First-principles data

silicon at the coincidence interface joining Ru(0001) to bcc Ta(110), one solute atom per 0.76 nm², matched at 6:5 surface cells, rotated by 19.5°, Ta strained by 0.2% and -1.8%
functional: DFT-r2SCAN
remark: this method missed its lab check; an idealized interface, with no sites tried inside the Ta; the conductor would break within itself first
Rice-Wang ΔW$_{sep}$ per solute, solute retained on the cleaved Ru surface (< 0 embrittling): -0.68 eV
solute-induced change in work of separation, with the solute on the Ru side after fracture: -0.14 J/m²

gaseous CH3N(CH3)CH2CHCH2, 10 Pa in 100 Pa of N2
functional: unimolecular rate theory on ωB97M-V//PBE0-D3(BJ)
remark: this method missed its lab check on main-group rates; faster routes may be missing
upper bound on the total one-step unimolecular decomposition rate constant, as log10(k/s⁻¹), at 100 °C: -17.7
upper bound on the total one-step unimolecular decomposition rate constant, as log10(k/s⁻¹), at 200 °C: -9.8
upper bound on the total one-step unimolecular decomposition rate constant, as log10(k/s⁻¹), at 300 °C: -4.7
upper bound on the total one-step unimolecular decomposition rate constant, as log10(k/s⁻¹), at 400 °C: -1.1
temperature for an upper-limit total one-step unimolecular decomposition rate of 0.01 s⁻¹: 370 °C